1. gaseous Sb(nPr)Cl2: PBE0-D3(BJ) r(Sb-C) between the central atom and the ligand 2.156 angstrom, r(Sb-Cl) between the central atom and the ligand 2.355 angstrom, q_IAO of the central Sb 0.95 e, QTAIM charge on the central Sb 1.40 e